Simulation summary

InGaZnO4 (space group P2/m), interstitial In, Ga and Zn ordered in rows, charge +3, on the In site with 6 O at 2.17 to 2.23 Å, atom: In with 5 O at 2.03 to 2.20 Å and 1 Zn at 2.90 Å, part of the defect by r2SCAN ΔSCF (remark: such values missed their lab check, which had only other elements) -> In 3d XPS chemical shift vs. the mean of all indium sites in the defect-free crystal 1.26 eV, initial-state term of ΔEB(In 3d) (reference: mean over In sites in the perfect lattice) 1.28 eV, ΔEB(In 3d) due to final-state effects (vs. site-averaged In in the pristine host) -0.02 eV